Task: estimate the r2SCAN result for K2BaMo2O8 (space group R-3m).
Answer: hole effective mass mh* in the (001) plane 4.2 m_e and c-axis hole effective mass 35 m_e

Q: What does r2SCAN give for CaYPtZn (space group Amm2)?
A: The volume-normalised absorption cross-section of a small spherical particle in water over 400–700 nm is 29 μm²/μm³ and the volume-normalised absorption cross-section of a small spherical particle in water over 700–1350 nm is 4.8 μm²/μm³.

Q: What does r2SCAN give for Ca4IrZn (space group C2/c)?
A: The L* is 82, the a* is 0.00, the CIE b* is 10 and the CIELAB chroma C* is 10.

Q: What does r²SCAN+U shifted to the HSE06 gap give for BiNiPuO6 (space group P-31c)?
A: The calculated excess of the optical onset over the energy gap is 0.13 eV, the E_onset (direct absorption, α = 10/μm) is 2.21 eV, the direct contribution to the absorption coefficient at 589 nm is 2.6 per μm and the ideal solar cell efficiency η (thickness L = 0.5 μm, direct absorption) is 19.6 %.

Q: What does r2SCAN give for La2Fe3Sn5 (space group C2/m)?
A: The dNN(Fe–Fe) is 2.54 Å, the shortest Fe–Sn bond length is 2.57 Å and the shortest La–Sn bond length is 3.24 Å.

Task: estimate the r²SCAN+U result for CuMgPtO4 (space group Imma).
Answer: electric field gradient Vzz at Cu -14.8 ×10²¹ V/m², copper electric field gradient (EFG) asymmetry parameter 0.09, magnitude of e²qQ/h at the Cu site 78.5 MHz, frequency of the uppermost Cu NQR line 39.3 MHz, electric field gradient Vzz at Mg 0.31 ×10²¹ V/m² and magnesium electric field gradient (EFG) asymmetry parameter 0.79

Q: What does r2SCAN give for Pt3Ga2Bi (space group Cmcm)?
A: The D(EF) is 0.37 per eV per atom.

Task: estimate the r²SCAN+rVV10 result for AuInSb2 (space group P2/m).
Answer: unscreened Drude plasma energy 6.08 eV, minimum unscreened ħω_p over polarizations 4.59 eV, lowest bulk plasmon energy 13.54 eV, −ε′/ε″ (633 nm) 0.74, solar absorptance at zero transmittance 23 % and visible light transmittance of a 10 nm film 14 %